Computed values

With PBE, we obtain for ZnMgO$_{2}$ (R$\bar{3}$m, rhombohedral) (+1% equibiaxial strain in (0001)) a volume of 10.0 Å³ per atom.

With LDA, we obtain for Na$_{4}$Br$_{3}$Cl (Pm$\bar{3}$m, cubic) (at 0.5 GPa) an electron effective mass m* of 0.31 m₀.